Calculated properties

NiAs-type TiS by DFT-r2SCAN → electronic DOS in a window of about ±0.2 eV centered on the Fermi energy 0.614 states/eV per atom, ⟨v_F⟩ 2.750 10⁵ m/s
monoclinic CaCdAg4S4 (space group C2/m, no. 12) by DFT (LDA) → volume 19 Å³ per atom